- monoclinic Ni2Sc5 (space group C2/c): r2SCAN meta-GGA heat of formation -0.28 eV atom⁻¹
- hexagonal ZnHgK2As2 (space group P-6m2): r2SCAN+rVV10 volume 27.6 Å³/atom
- Ga3Al7 (space group C2/m): r2SCAN meta-GGA Ga 4s contribution to N(E_F) in states per eV per Ga atom 0.12, Ga 4p contribution to N(E_F) in states per eV per Ga atom 0.23, Al 3p contribution to N(E_F) in states per eV per Al atom 0.22
- tetragonal cadmium germanium nitride (space group I-42d): r2SCAN meta-GGA hole effective mass in the ab plane 1.2 m_e, c-axis hole effective mass 1.3 m_e